DFT results

the aqueous conversion of [Ni(C2H8N2)2(H2O)2]²⁺ (octahedral, triplet, ligand bound by 4 amine N) to [Ni(C2H8N2)2]²⁺ (square planar, singlet, ligand bound by 4 amine N) (balanced by liquid water; ligand, in any protonation state: ethylenediamine) was studied in ωB97M-V/SMD//B3LYP-D4 with no outer waters (remark: not checked against measurements), where its standard Gibbs energy difference (products − reactants) at 25 °C equals 38.7 kJ/mol. An inhibitor layer of (dimethylamino)dimethyl(octyl)silane (bound by SiMe2(nOct)(NMe2) → SiC11H26N* + CH3*) on W(110) (clean surface) (1.48 nm² slab cell, inhibitor loading 0.7 molecules/nm²) was studied in r²SCAN+rVV10 (remark: this form may be reached only by further steps), where its vdW surface coverage fraction equals 0.62, its largest opening diameter equals 3.5 Å and its mean h_top of the molecules, measured from the surface equals 4.7 Å.